DFT results

r²SCAN+D4+SOC predicts that LaAu2In (11-20) (P6_3/mmc) (12.0 Å slab) has an electronic DOS in a window of about ±0.2 eV centered on the Fermi energy of 0.641 states/eV per atom.